Simulation summary

- monoclinic Br8CsFe2Pb (Cm, No. 8): r2SCAN+U+rVV10 formation energy per atom -0.99 eV per atom
- La2Rh3IrAs4 (P-4m2): r2SCAN formation energy per atom -1.02 eV per atom
- CsMnTc2O8 (C2/m): r2SCAN formation energy per atom -1.75 eV per atom
- monoclinic Cl6GaU (C2/m, No. 12): r2SCAN+rVV10 formation energy per atom -1.70 eV per atom
- orthorhombic Ni3Pt5 (Cmmm, No. 65): r2SCAN formation energy per atom -0.10 eV per atom
- tetragonal Ir2PdRh3 (P4/mmm, No. 123): r2SCAN formation energy per atom 0.01 eV per atom
- monoclinic O6Si2SrV (C2/c, No. 15): r2SCAN+U formation energy per atom -3.06 eV per atom
- orthorhombic Sn4Y5 (Pnma, No. 62): r2SCAN formation energy per atom -0.89 eV per atom
- triclinic C16H15CdClN2O2S (P-1, No. 2): r2SCAN+rVV10 formation energy per atom -0.17 eV per atom
- Nd3Ir (Pnma): r2SCAN formation energy per atom -0.50 eV per atom
- rhombohedral BiCoS2 (R-3m, No. 166): r2SCAN formation energy per atom -0.40 eV per atom
- Mg3Sn2 (R-3c): r2SCAN formation energy per atom -0.15 eV per atom
- orthorhombic CsHfNO (Pca21, No. 29): r2SCAN formation energy per atom -2.07 eV per atom
- NdCoGa (Pnma): r2SCAN formation energy per atom -0.39 eV per atom
- monoclinic Nb3Ta2 (C2/m, No. 12): r2SCAN formation energy per atom -0.01 eV per atom
- rhombohedral LaLi3Te3 (R-3, No. 148): r2SCAN+rVV10 formation energy per atom -1.40 eV per atom